DFT results

formula	symmetry	system	theory	remark	result
MoNaO6V	Cm, #8	-	DFT (r2SCAN)	-	electron mass (along b) 2.3 m_e; electron mass (at 10° from the normal to the bc plane) 17 m_e
CsP5	Pmc2_1, #26	-	r²SCAN+rVV10	-	bulk over shear modulus 1.50; longitudinal sound speed 4.01 km/s; transverse sound speed 2.38 km/s; mean sound speed 2.64 km/s; Debye temperature 262 K; minimum lattice thermal conductivity 0.55 W/(m K)
AgTi2	I4/mmm, #139	-	DFT (r2SCAN)	metallic, and in good metals electrons carry most of the heat	electronic thermal conductivity by Wiedemann Franz at 300 K 33 W/(m K); bulk over shear modulus 2.46; longitudinal sound speed 5.32 km/s; transverse sound speed 2.73 km/s; mean sound speed 3.06 km/s; Debye temperature 354 K; minimum lattice thermal conductivity 0.91 W/(m K)
GaIrZn4	C2/c, #15	-	DFT (r2SCAN)	-	states at the Fermi level 0.15 per eV per atom
indium(III) formate	P6_3, #173	-	r²SCAN+rVV10	-	electron mass (in the ab plane) 18 m_e; electron mass (along c) 31 m_e
NaMnInCl6	P42nm	-	hybrid DFT (HSE06)	-	calculated band gap 3.99 eV
N2ScTi	P4/mmm, #123	-	DFT (r2SCAN)	-	formation energy -2.03 eV per atom
CaGaIr2P	P4/nmm, #129	193Ir Mössbauer spectrum	DFT (r2SCAN)	-	mean isomer shift against Ir metal 0.21 mm/s